Calculated properties

Ba1 Bi1 La1 O6 Sr1 (space group P-1, #2)
functional: PBEsol, on the structure from HSE06
electronic permittivity in PBEsol: 4.72

Ca1 F6 Pt1 (space group R-3, #148)
functional: r2SCAN0
magnetic moment: 0.00 μB/atom